First-principles data

Task: estimate the r²SCAN+rVV10 result for MnN$_{2}$Se$_{2}$ in C2/m, No. 12.
Answer: average phonon frequency of the Mn atoms 222 cm⁻¹, average phonon frequency of the N atoms 467 cm⁻¹ and average phonon frequency of the Se atoms 145 cm⁻¹

Q: What does r2SCAN meta-GGA give for Mg$_{2}$Ti$_{3}$O$_{8}$ in C2/m, No. 12?
A: The average phonon frequency of the Mg atoms is 262 cm⁻¹, the average phonon frequency of the Ti atoms is 303 cm⁻¹ and the average phonon frequency of the O atoms is 452 cm⁻¹.

Task: estimate the r²SCAN+U result for MnPtGeO$_{6}$ in P-31c, No. 163.
Answer: average phonon frequency of the Mn atoms 295 cm⁻¹, average phonon frequency of the Pt atoms 209 cm⁻¹, average phonon frequency of the Ge atoms 268 cm⁻¹ and average phonon frequency of the O atoms 499 cm⁻¹

Task: estimate the r2SCAN meta-GGA result for Zn$_{4}$B$_{2}$S$_{6}$O$_{25}$ in P-3, No. 147.
Answer: average phonon frequency of the Zn atoms 163 cm⁻¹, average phonon frequency of the B atoms 820 cm⁻¹, average phonon frequency of the S atoms 698 cm⁻¹ and average phonon frequency of the O atoms 536 cm⁻¹

Q: What does r²SCAN+U give for AgCrO$_{2}$F$_{2}$ in P2$_{1}$/m, No. 11?
A: The average phonon frequency of the Ag atoms is 103 cm⁻¹, the average phonon frequency of the Cr atoms is 333 cm⁻¹, the average phonon frequency of the O atoms is 416 cm⁻¹ and the average phonon frequency of the F atoms is 279 cm⁻¹.

Task: estimate the r²SCAN+rVV10 result for Ba4Ga4SnSe12 in P-421c.
Answer: average phonon frequency of the Ba atoms 78 cm⁻¹, average phonon frequency of the Ga atoms 180 cm⁻¹, average phonon frequency of the Sn atoms 146 cm⁻¹ and average phonon frequency of the Se atoms 135 cm⁻¹

Task: estimate the r2SCAN meta-GGA result for Li$_{2}$In$_{2}$SiS$_{6}$ in Cc, No. 9.
Answer: average phonon frequency of the Li atoms 265 cm⁻¹, average phonon frequency of the In atoms 121 cm⁻¹, average phonon frequency of the Si atoms 406 cm⁻¹ and average phonon frequency of the S atoms 243 cm⁻¹

Task: estimate the r²SCAN+U result for Fe2SiO4 in Pnma.
Answer: average phonon frequency of the Fe atoms 198 cm⁻¹, average phonon frequency of the Si atoms 576 cm⁻¹ and average phonon frequency of the O atoms 473 cm⁻¹